Simulation summary

compound	space group	system	method	remark	result	experiment
Li1 Na1 Nb2 O6	R3	-	PBE	-	frequency of the highest optical mode at Γ in the computed cell 866.5 1/cm; LiNbO3–NaNbO3 mixing energy (R3c endmembers as reference) 15.55 meV atom⁻¹	-
C4 Hf1 Zr3	Pm-3m	neutral Zr-on-Hf antisite, relative to the pure elements, supercell of 32 atoms	rSCAN	doubtful: it includes the strain energy of another functional's geometry	energy of formation 0.19 eV	-
W2Mo2S3Se5	P3m1	Fe substituting for Mo (site 1 of 2), 1 in 6	LDA	-	computed electronic gap between occupied and empty levels 0.000 eV	-
rock-salt zinc oxide(110) slab	-	9.1 Å slab	HSE06	-	computed bandgap energy 1.56 eV	bulk ZnO (adamantine, P63mc): band gap 3.3 eV (300 K)
pyrite-type platinum dibismuthide	Pa-3	neutral Pt vacancy, Bi-rich case, periodic cell with 24 atoms	r2SCAN	doubtful: it includes the strain energy of another functional's geometry	energy of formation 1.10 eV	-
B20 PtAl(001) slab	-	4.9 Å slab	PBEsol	-	average DOS within approximately ±0.2 eV of the Fermi level 0.406 states/eV per atom	-
Co1 Cu1(11-20) slab	P-6m2	4.9 Å slab	PBEsol	-	workfunction 4.53 eV	-
Nb2MoWSe8	-	sheet	r2SCAN	-	ΔH_f -0.80 eV/atom	-
rutile MoO2	P42/mnm	(001) surface, 7.9 Å film	PBEsol	-	surface energy γ 1.27 J m⁻²	-
Al1 Ga1 In2 Sb4(010) slab	Cm	11.4 Å slab	HSE06	-	VBM depth below vacuum 5.02 eV	-
Co2 Hf1 Si2	I4/mmm	Ge replacing Si, substitution level 1/10	PW91	-	average DOS within approximately ±0.4 eV of the Fermi level 0.555 states/eV per atom	-
delta-tungsten mononitride(11-20) slab	-	4.3 Å slab	PET-OMat-S (machine-learned potential)	-	surface energy γ 1.96 J m⁻²	-
rock-salt lanthanum monoselenide(110) slab	-	4.3 Å slab	r2SCAN+D3(BJ)	-	average DOS within approximately ±0.2 eV of the Fermi level 1.367 states/eV per atom	-
Hf1 Si4 Ti1	Amm2	-	r2SCAN	-	average DOS within approximately ±0.4 eV of the Fermi level 0.245 states/eV per atom	-
Cd4 S1 Se2 Te1	P-42m	-	PBE	-	ΔH_f -0.57 eV/atom	-
NiCoPd	P3m1	(11-20) surface, 6.6 Å film	EAM (force field)	-	surface energy γ 1.87 J m⁻²	-